Simulation summary

When a vacant O lattice site in wurtzite BeO (space group P6₃mc) (uncharged) is calculated with r2SCAN (remark: a lower structure may have been missed; this charge state may not be the stable one), the radial distance r from the vacancy site to each of the 4 nearest Be atoms is 1.60 Å.